At the DD-PBE0 on HSE06 geometries level, an aluminum–strontium defect pair (AlLa–SrLa) in hexagonal La2O3 (space group P-3m1) (charge 0, spin 1/2, about C1 symmetry, nucleus: La with 7 O at 2.35 to 2.76 Å, 2.75 Å from the atom with the most spin) (remark: a lower, rearranged state exists; the isotropic part lacks core polarization) shows an isotropic part of the ¹³⁹La hyperfine tensor of -18.7 MHz and a lanthanum-139 axial hyperfine parameter b (with A∥ = a + 2b) of 0.47 MHz.

According to PBEsol on HSE06 geometries, a lanthanum–tantalum defect pair (LaHf–TaHf) in ferroelectric orthorhombic HfO2 (charge -1, spin 1/2, about C1 symmetry, nucleus: La with 8 O at 2.21 to 2.89 Å, part of the defect, 3.57 Å from the atom with the most spin) (remark: hardly checked against measurements for such a metal; the electron may be partly the host's own; the isotropic part lacks core polarization) has an isotropic part of the ¹³⁹La hyperfine tensor of -5.16 MHz and a lanthanum-139 axial hyperfine parameter b (with A∥ = a + 2b) of 1.26 MHz.